DFT results

crystal & system & theory & shortest Mg-Ir distance from the solute [Å] & Bader charge of the magnesium solute [e] & Mg solute Voronoi volume [Å3] \\
\hline
Mg at the Σ5 (210)[001] symmetric tilt grain boundary in fcc Ir & most stable site, one solute atom per 0.83 nm² & r²SCAN & 2.84 & 1.65 & 17.5 \\